According to AM05, C at the N position (3-fold site) in MgSiN2 (space group P3m1) (site fraction 1/18) (remark: doubtful: it includes the strain energy of another functional's geometry) has a substitution energy of 2.56 eV.
At the PET-MAD-S 1.6 (machine-learned potential) level, the (0001) Cu3Sn surface (space group P6_3/mmc) (6.3 Å thick layer) shows a surface energy of 1.07 J/m².